PBE+D3(BJ) predicts that W2Mo2Se7Te [P3m1] has a hole mass (harmonic mean over directions) of 1.320 m_e.

DFT (LDA) gives Li3PSeS3 [Ama2] (remark: doubtful) a hole mass (harmonic mean over directions) of 1.002 m_e.

DFT (r2SCAN) predicts that YScGa2O6 [P-3m1] (-1.5% biaxial strain in the (10-10) plane) has a hole mass (harmonic mean over directions) of 1.174 m_e, an energy relative to the unstrained cell of 4.744 meV/atom and a mean in-plane stress, positive in tension of -4.287 GPa.

DFT-PBEsol gives MgZnSi2O6 [R3] a hole mass (harmonic mean over directions) of 2.194 m_e, a shear modulus (Hill average) of 101.0 GPa, a Young's modulus (Hill average) of 259.2 GPa, an elastic constant C11 of 431.9 GPa and an elastic constant C12 of 152.6 GPa.

DFT-PBEsol predicts that Pb4S2SeTe [P3m1] has a hole mass (harmonic mean over directions) of 0.419 m_e.

DFT-PBE gives CsLuF4 [R-3m] a hole mass (harmonic mean over directions) of 3.351 m_e.

PBE+D3(BJ) gives In2AlGaSSe3 [P3m1] (uniaxial [1-100] strain of +0.8%) a hole mass (harmonic mean over directions) of 0.237 m_e, an energy relative to the unstrained cell of 0.333 meV/atom and a uniaxial stress, positive in tension of 0.548 GPa.

DFT-PBEsol predicts that a two-dimensional crystal of ordered Sn0.5Ge0.5Se (+2.4% in-plane biaxial strain) has a hole mass (harmonic mean over directions) of 0.339 m_e.

rev-vdW-DF2 predicts that InScO3 [P63/mmc] (+1.5% isotropic strain within the (0001) plane) (remark: doubtful) has a hole mass (harmonic mean over directions) of 0.649 m_e.

DFT-PBEsol predicts that SnZn2S3 [P3m1] has a hole mass (harmonic mean over directions) of 0.508 m_e.

DFT-PBEsol gives FePdAs2Se2 [P21] (remark: doubtful: the gap is so narrow that the bands may be inverted) a hole mass (harmonic mean over directions) of 0.893 m_e.

DFT-PBE predicts that ordered Mg0.125Zn0.875O [R3m] has a hole mass (harmonic mean over directions) of 0.520 m_e.

rev-vdW-DF2 gives HfPtS4 [P2/m] (-1.5% biaxial strain in the (100) plane) a hole mass (harmonic mean over directions) of 0.653 m_e.

GFN1-xTB (tight binding) predicts that brookite TiO2 [Pbca] (-2% uniaxial strain along [001]) has a hole mass (harmonic mean over directions) of 2.621 m_e, an energy relative to the unstrained cell of 2.450 meV/atom and a uniaxial stress, positive in tension of -4.118 GPa. Experiment gives unstrained TiO2 (anatase, I41/amd) a hole mass of 0.8 m_e (298 K).

vdW-DF2 predicts that InAl4Sb5 [R3m] has a hole mass (harmonic mean over directions) of 0.153 m_e.

PBE+D3 predicts that BrF3 [Cmc21] (+1% biaxial strain in the (001) plane) has a hole mass (harmonic mean over directions) of 2.128 m_e.